DFT results

We ran r2SCAN+DMFT at 600 K with no U on the anions on ZrRu3O8 (Immm) (double counting: following, kelvin: 600, wavelength: 633) and found that its band gap in the paramagnetic state (DMFT optics) is 0.0 eV, its DMFT reflectance at 633 nm is 11 %, its optical spectral weight ratio SW_DMFT/SW_band (0.5 eV cutoff) is 91 %, its fraction of incident solar energy absorbed by the flat metal surface in DMFT is 58 % and its DMFT-calculated visible light transmission (VLT) through a 10 nm metal layer is 74 %.
When Ni2GaS3 (Cc) (double counting: fixed, kelvin: 600, wavelength: 633) is calculated with r2SCAN+DMFT at 600 K with no U on the anions and a fixed double counting, the band gap in the paramagnetic state (DMFT optics) is 0.0 eV and the fraction of incident solar energy absorbed by the flat metal surface in DMFT is 61 %.